Simulation summary

copper zinc germanide Cu9Zn2Ge in #123, neutral B_{i} center, 48-atom simulation cell, with respect to the elemental phases
functional: DFT (LDA)
remark: doubtful: it includes the strain energy of another functional's geometry
formation energy E_f: 1.77 eV

manganese chromium sulfide MnCr2S4 in #2, neutral Va_{Cr} center, 28-atom simulation cell, with respect to the elemental phases
functional: DFT (LDA)
remark: doubtful: it includes the strain energy of another functional's geometry
formation energy E_f: 1.39 eV

AuTlSb in Pna21, neutral Tl-on-Sb antisite (site 2 of 2), 24-atom cell, from the pure elements
functional: SevenNet-l3i5 (machine-learned potential)
formation energy E_f: 0.39 eV

Pt5AlSn intermetallic in #123, neutral Al_{Sn} center, 28-atom simulation cell, with respect to the elemental phases
functional: DFT-PBEsol
formation energy E_f: -0.98 eV

Ti4Zn intermetallic in #139, neutral Va_{Ti} center (next to 8 Ti and 4 Zn), 25-atom simulation cell, Ti-rich chemical potentials
functional: r2SCAN+D3(BJ)
formation energy E_f: 2.27 eV

Ba4Ag3Cu intermetallic in #25, neutral Va_{Ba} center (next to 5 Ag and 2 Cu), 32-atom simulation cell, with respect to the elemental phases
functional: DFT-PBEsol
formation energy E_f: 1.78 eV

hafnium titanium copper silicide Hf2TiCu4Si4 in #12, neutral Ti_{Cu} center, 33-atom simulation cell, with respect to the elemental phases
functional: DFT-PBEsol
formation energy E_f: 0.65 eV

TaW3S5Se3 in Cm, neutral Se-on-W antisite (site 2 of 3), 24-atom cell, from the pure elements
functional: r2SCAN+D3(BJ)
formation energy E_f: 4.77 eV